MgSnN2 (I-42d), Li_{Mg} center, at the chemical potentials of the host's decomposition phases
functional: r2SCAN with HSE06 band edges
formation energy at the VBM for charge state +2: 2.17 eV
formation energy at the VBM for charge state 0: 2.40 eV
formation energy at the VBM for charge state -1: 3.22 eV

LaPtGa(101) surface (Pnma), outermost layer LaPt, subsurface La
functional: r2SCAN meta-GGA
work function: 2.6 eV